1. (1 0 0) tetragonal IrV8 surface (space group I4/mmm), 8.9 Å thick film: r²SCAN mean NN distance 2.490 Å, film thickness (nucleus to nucleus) 7.462 Å, shortest interatomic distance 2.372 Å
2. TaRuCoZn (space group F-43m), (110) surface, 12.7 Å film: r²SCAN mean NN distance 2.532 Å, film thickness (nucleus to nucleus) 11.09 Å, shortest interatomic distance 2.457 Å
3. (10-10) trigonal Cu2Pd3Mg surface (space group P-3m1), 11.1 Å thick film: r²SCAN mean NN distance 2.557 Å, film thickness (nucleus to nucleus) 9.678 Å, shortest interatomic distance 2.512 Å
4. (10-10) hexagonal Laves phase Os2Gd surface, 4.6 Å thick film: PBEsol mean NN distance 2.660 Å, film thickness (nucleus to nucleus) 3.335 Å, shortest interatomic distance 2.341 Å
5. (0 1 0) monoclinic VTiO3 surface (space group P21/m), 10.1 Å thick film: r²SCAN (remark: doubtful) mean NN distance 1.910 Å, film thickness (nucleus to nucleus) 9.455 Å, shortest interatomic distance 1.822 Å
6. Ti2CrTe4, thin film exposing the (110) face, thickness ≈ 7 Å, indices referred to the ordered cell, Se substituted for the outermost Te: PBEsol mean NN distance 2.554 Å, vertical height h between the lowest and highest atoms 6.070 Å, first-neighbor distance from a substitutional site to the film's host atoms 2.478 Å
7. (1 1 0) tetragonal PtIrSc2 surface (space group P4/mmm), 6.8 Å thick film: r²SCAN mean NN distance 2.733 Å, film thickness (nucleus to nucleus) 4.629 Å, shortest interatomic distance 2.649 Å
8. (10-10) trigonal GaZnNi4Hf2 surface (space group P-3m1), 10.5 Å thick film: r²SCAN mean NN distance 2.426 Å, film thickness (nucleus to nucleus) 9.144 Å, shortest interatomic distance 2.351 Å
9. ZnAlPS, (11-20) film, about 13 Å thick (on the ordered crystal's own axes), with Sb for the outermost P: PBEsol mean NN distance 2.315 Å, vertical height h between the lowest and highest atoms 12.85 Å, first-neighbor distance from a substitutional site to the film's host atoms 2.535 Å
10. tetragonal UNI (space group P4/nmm), isolated sheet, 1 monolayer: rVV10 mean NN distance 2.671 Å, vertical height h between the lowest and highest atoms 6.350 Å, unit-cell parameter a 3.942 Å
11. (1 1 0) tetragonal Ag5La4Sr surface (space group P4/mmm), 8.0 Å thick film: r²SCAN mean NN distance 3.189 Å, film thickness (nucleus to nucleus) 5.610 Å, shortest interatomic distance 3.072 Å
12. (11-20) rhombohedral AlZn2Ba surface (space group R3m), 4.3 Å thick film: r²SCAN mean NN distance 2.754 Å, film thickness (nucleus to nucleus) 2.675 Å, shortest interatomic distance 2.533 Å
13. (1 0 0) monoclinic Ag3Au8 surface (space group C2/m), 13.2 Å thick film: r²SCAN mean NN distance 2.846 Å, film thickness (nucleus to nucleus) 12.47 Å, shortest interatomic distance 2.771 Å
14. (10-10) trigonal Zr2HfC3 surface (space group P-3m1), 11.4 Å thick film: r²SCAN mean NN distance 2.218 Å, film thickness (nucleus to nucleus) 10.16 Å, shortest interatomic distance 2.139 Å
15. Y2C, thin film exposing the (11-20) face, approximately 7 Å thick, with La on the outermost Y sites: PBEsol mean NN distance 2.339 Å, vertical height h between the lowest and highest atoms 5.623 Å, first-neighbor distance from a substitutional site to the film's host atoms 2.354 Å
16. (0 1 0) monoclinic Sc6GeS5 surface (space group C2/m), 11.0 Å thick film: r²SCAN mean NN distance 2.569 Å, film thickness (nucleus to nucleus) 9.424 Å, shortest interatomic distance 2.480 Å